Formula	Space group	Method	ΔE vs. the mixture or the other trial (MLIP) [meV/atom]	MLIP pressure at the DFT cell [GPa]
monoclinic F3 Li4 O2 V1	C2/m	the learned potential PET-OMATPES (at r²SCAN+U's structures)	34	-1